Formula & Space group & Method & Result \\
\hline
As$_5$La$_6$Te & No. 12 & r²SCAN+rVV10 & C$_{46}$ 20.3 GPa \\
CaTaGe & P4/nmm & r2SCAN meta-GGA & C$_{11}$ 113 GPa; C$_{12}$ 80.4 GPa; C$_{13}$ 35.3 GPa; C$_{33}$ 101 GPa; C$_{44}$ 50.7 GPa; C$_{66}$ 86.3 GPa \\